Simulation summary

formula & case & method & remark & total electron-impact ionization cross section at 10 eV [Å²] & total electron-impact ionization cross section at 12 eV [Å²] & total electron-impact ionization cross section at 15 eV [Å²] & total electron-impact ionization cross section at 20 eV [Å²] & total electron-impact ionization cross section at 30 eV [Å²] & total electron-impact ionization cross section at 50 eV [Å²] \\
\hline
gaseous AuMe & name: methylgold & binary-encounter-Bethe (BEB) theory on G0W0 levels//ωB97X-D3(BJ) & not checked against measurements & 0.124 & 0.771 & 2.23 & 4.68 & 7.78 & 10.1 \\
gaseous BClBr & name: bromochloroboron & binary-encounter-Bethe (BEB) theory on G0W0 levels//ωB97X-D3(BJ) & not checked against measurements & 0.118 & 0.394 & 1.60 & 3.97 & 6.96 & 9.12 \\
gaseous Ge(OH)(dmamp) & name: (1-dimethylamino-2-methyl-2-propoxo)(hydroxo)germanium & binary-encounter-Bethe (BEB) theory on G0W0 levels//ωB97X-D3(BJ) & not checked against measurements & 0.377 & 1.32 & 3.85 & 9.68 & 18.3 & 25.5 \\
gaseous CuCl(NCMe) & name: (acetonitrile)chlorocopper & binary-encounter-Bethe (BEB) theory on G0W0 levels//ωB97X-D3(BJ) & not checked against measurements & 0.261 & 0.987 & 2.16 & 4.37 & 8.12 & 11.8 \\